transition-state theory on optB88-vdW//r2SCAN+rVV10 run on model SiOCH: methylated a-SiO2, 2.8 Si-CH3 nm⁻², 1.4 OH nm⁻², reaction OH* + PhPO3H2 → C6H6O3P* + H2O (PhPO3H2 = phenylphosphonic acid), 1.45 nm² periodic slab, gas held at 10 Pa (remark: r2SCAN+rVV10 missed its lab check on sticking probabilities; a higher saddle may lie on the way; one patch of a glass that a learned potential made; the slab may have a lower form) finished: kB T² d ln k/dT for the reaction from the adsorbed state at 250 °C = 1.11 eV, common logarithm of the forward reaction rate coefficient (per second, from the adsorbed state) at 250 °C = 1.6, log10(k_rev/s⁻¹) at 250 °C = 6.9, log10 of the reaction probability per surface collision at 250 °C = -2.8
transition-state theory on rev-vdW-DF2//r2SCAN+rVV10 run on pristine W(110), HfCl4 adsorbed on a full inhibitor layer of CF3C2H4SH (bound by CF3C2H4SH → C3H4SF3* + ½ H2; 6.1 per nm²), less one molecule per cell,, 1.48 nm² periodic slab, gas held at 10 Pa (remark: not checked against measurements; the reference layer relaxed to a lower form; with estimated vibrations) finished: log10 of the fractional coverage of physisorbed or chemisorbed intact molecules in equilibrium with the gas at 250 °C, not counting reactions = -10.6
transition-state theory on HSE06-D3(BJ)//r2SCAN+rVV10 run on amorphous HfO2 surface with an OH density of 6.7 nm⁻², reaction O-H* + Hf(OiPr)4 → O-Hf(OiPr)3* + iPrOH (Hf(OiPr)4 = tetraisopropoxohafnium) at a full inhibitor layer of aniline (bound by aniline + OH* → C6H6N* + H2O; 4.2 per nm²), 1.19 nm² periodic slab, gas held at 10 Pa (remark: not checked against measurements; a surface atom is drawn up, over an unknown barrier; an unconfirmed saddle; crowded by its periodic images; one patch of a glass that a learned potential made; with estimated vibrations) finished: common logarithm of the forward reaction rate coefficient (per second, from the adsorbed state) at 250 °C = -6.3
transition-state theory on r2SCAN+rVV10 run on 2×1-reconstructed Si(100) with both atoms of each dimer terminated by one H apiece, reaction Si-H* + Hf(OiPr)4 → Si-OiPr* + HfH(OiPr)3 (Hf(OiPr)4 = tetraisopropoxohafnium), 2.36 nm² periodic slab, gas held at 10 Pa (remark: this method missed its lab check on sticking probabilities) finished: kB T² d ln k/dT for the reaction from the adsorbed state at 250 °C = 0.92 eV, log10 of the first-order pre-exponential factor for reaction of the adsorbed species in s⁻¹ at 250 °C = 11.9, common logarithm of the forward reaction rate coefficient (per second, from the adsorbed state) at 250 °C = 3.0, log10(k_rev/s⁻¹) at 250 °C = 6.9, log10 of the reaction probability per surface collision at 250 °C = -10.1
transition-state theory on r2SCAN+rVV10 run on hydroxylated hexagonal La2O3(0001), with 10.0 OH per nm², reaction MoO2Cl2 → MoO2Cl* + Cl*, 1.20 nm² cell, gas at 10 Pa (remark: this method missed its lab check on sticking probabilities; a higher saddle may lie on the way; an unconfirmed saddle; includes a surface proton's move; other bonds change too; the product can fall back, so it assumes a further step that takes 1 s; the product is barely a minimum; the slab has a lower form; the surface has many forms, and lower ones may exist; with estimated vibrations) finished: log10 of the net rate per site in s⁻¹ at 150 °C, for this reaction in the absence of competing ones = -0.8, log10 of the net rate per site in s⁻¹ at 250 °C, for this reaction in the absence of competing ones = -0.6, log10 of the net rate per site in s⁻¹ at 350 °C, for this reaction in the absence of competing ones = -0.5, log10 of the net rate per site in s⁻¹ at 450 °C, for this reaction in the absence of competing ones = -0.3
RPBE//r2SCAN+rVV10 run on θ-TaN(0001) slab with a complete layer of NH sitting where the next N atoms would be, tetrakis(dimethylamido)hafnium adsorbed, 0.89 nm² supercell (remark: not checked against measurements; a structure isn't fully relaxed; its electronic state is in doubt) finished: ΔE_ads for the molecularly adsorbed state (negative = stable) = 0.79 eV
r2SCAN+rVV10 run on pristine Ru(0001), reaction Ru(tmm)(CO)3 → Ru(tmm)(CO)2* + CO* (Ru(tmm)(CO)3 = tricarbonyl(trimethylenemethane)ruthenium) at a full inhibitor layer of 1,3-diisopropylimidazol-2-ylidene (bound by IiPr → C9H15N2* + ½ H2; 1.9 per nm²), 1.57 nm² supercell (remark: not checked against measurements; a spectator ligand has slipped on or left its metal; the inhibitors move aside, over an unknown barrier) finished: energy of the adsorbed products relative to the separated reactants = -0.17 eV
r2SCAN+rVV10 run on clean TiN (100) facet, RuO4 adsorbed on a full inhibitor layer of butanal (bound by butanal → C4H7O* + ½ H2; 5.6 per nm²), less one molecule per cell,, 1.78 nm² supercell (remark: not checked against measurements) finished: ΔE_ads for the molecularly adsorbed state (negative = stable) = -2.87 eV
transition-state theory on ωB97M-V//r2SCAN+rVV10 run on amorphous Al2O3 surface with an OH density of 7.2 nm⁻², (cyclopentadienyl)indium adsorbed on a full inhibitor layer of aniline (bound by aniline + OH* → C6H6N* + H2O; 4.5 per nm²), 1.11 nm² supercell (remark: not checked against measurements; one patch of a glass that a learned potential made; the slab has a lower form; with estimated vibrations) finished: log10 of the molecular desorption rate constant in s⁻¹ at 150 °C = 12.6
r2SCAN+rVV10 run on Si0.5Ge0.5(100), with OH on each dimer's Si and H on its Ge, on alternate sides of the row, reaction HfCl4 → HfCl3* + Cl* (opening one of the surface's Si-Si bonds), 1.22 nm² cell (remark: this method missed its lab check on barriers; a lower path may exist; one random arrangement of the alloy) finished: activation barrier from the adsorbed state = 2.80 eV, TS energy relative to separated reactants = 1.58 eV
transition-state theory on r2SCAN+rVV10 run on β-Si3N4(0001) with 6.0 OH and 6.0 NH per nm², carrying the product of O-H* + RuCpEt(CO)2 → O-Ru(C5H5)(CO)2* + C2H6, H2 adsorbed, 1.50 nm² periodic slab, gas held at 10 Pa (remark: not checked against measurements; the slab has a lower form) finished: log10 of the fractional coverage of physisorbed or chemisorbed intact molecules in equilibrium with the gas at 250 °C, not counting reactions = -7.8
rev-vdW-DF2//r2SCAN+rVV10 run on hydroxylated monoclinic ZrO2(-111), with 4.5 bridging OH per nm², carrying the product of O-H* + MoOF4 → O-MoOF3* + HF, reaction MoOF3* + H2 → MoHOF2* + HF, 1.33 nm² supercell (remark: not checked against measurements) finished: energy of the adsorbed products relative to the separated reactants = 0.99 eV, reaction energy from the separated reactants to the separated products = 1.40 eV, product desorption energy = 0.41 eV